Calculated properties

When Y3Ni4Si4 (Immm) is calculated with r2SCAN meta-GGA, the volume is 16.5 Å³/atom.

We ran r2SCAN+U on BaMnO2 (I-42d) and found that its density is 5.54 g/cm³ and its energy above competing phases is 89 meV/atom.

We ran HSE06 hybrid DFT on Lu7Sc5O18 (Pm) and found that its theoretical least direct gap is 5.37 eV, its density is 7.91 g/cm³ and its energy above competing phases is 51 meV/atom.

We ran the learned potential PET-MAD, at its own relaxed structure and not DFT's on CaRuGe (P213) and found that its volume by a learned potential is 22.08 Å³ per atom, its formation energy by a learned potential is -0.338 eV per atom and its energy above rivals by a learned potential is 213 meV per atom.

When TiW2C3 (P63/mmc) is calculated with r2SCAN meta-GGA, the net magnetic moment is 0.00 μB/atom.

When defect chalcopyrite HgGa2Te4 is calculated with HSEsol, the volume is 31.3 Å³/atom.

When TaSF3 (Immm) is calculated with HSE06 hybrid DFT, the theoretical least direct gap is 2.69 eV.

We ran a test of r2SCAN+rVV10's magnetic order (no splitting calculated) on Cs2RuCl4F2 (I4/mmm) and found that its mean altermagnetic splitting in HSE06 is 0.000 eV.

We ran r2SCAN meta-GGA on ScCo3B2 (P6/mmm) and found that its largest atomic moment is 0.54 μB, its magnetisation is 0.05 T and its size of the spin polarisation at Fermi level is 3 %.

When LiPF6 (P-31c) is calculated with r2SCAN0, the theoretical band gap is 12.48 eV.

We ran r2SCAN meta-GGA on Sc2Mn3Ir (P63/mmc) (remark: the magnetic order is undecided) and found that its net magnetic moment is 0.00 μB/atom.

We ran r2SCAN meta-GGA on LiVO3 (R3c) and found that its shear modulus is 46 GPa and its Young's modulus is 121 GPa.

We ran r2SCAN+U on VOClF (Cc) and found that its largest atomic moment is 0.75 μB, its magnetisation is 0.00 T and its lead of parallel spins over the best other order is -5 meV per magnetic atom.

When ThGeF8 (Cm) is calculated with r2SCAN+rVV10, the net magnetic moment is 0.00 μB/atom.

When Na2PbTiO4 (C2) (no spin) is calculated with r2SCAN meta-GGA, the volume is 15.3 Å³/atom.

We ran PBE force theorem, mean field on MnPdAs (P4/nmm) (transition: Curie) and found that its mean-field Curie temperature by the force theorem is 424 K.

We ran HSEsol on Rb2PdBr5 (I4/mmm) and found that its formation energy is -1.19 eV/atom.

We ran r2SCAN+U on scheelite-type SrMoO4 (I41/a) and found that its density is 4.68 g/cm³ and its energy above competing phases is -266 meV/atom. Measurements on SrMoO4 (I41/a) find a density of 4.662 g/cm³ (298 K).

When Rb2BiTaO6 (Fm-3m) is calculated with r2SCAN meta-GGA, the electronic permittivity by r2SCAN is 5.53.

When MnVO4 (Cc) is calculated with r2SCAN+U, the largest atomic moment is 3.29 μB, the magnetisation is 0.74 T and the lead of parallel spins over the best other order is 2 meV per magnetic atom.

We ran r2SCAN meta-GGA on SrRu4Sb12 (Im-3) and found that its net magnetic moment is 0.00 μB/atom.

When UGaAl (P6/mmm) is calculated with r2SCAN meta-GGA, the largest atomic moment is 2.53 μB, the magnetisation is 0.00 T, the size of the spin polarisation at Fermi level is 0.0 % and the lead of parallel spins over the best other order is -73 meV per magnetic atom.

When Ca3U2Cl12 (P-3) is calculated with r2SCAN+rVV10, the formation energy is -2.57 eV/atom.

When CrVO3 (R-3) is calculated with r2SCAN+U, the largest atomic moment is 2.41 μB, the magnetisation is 0.00 T and the lead of parallel spins over the best other order is -22 meV per magnetic atom.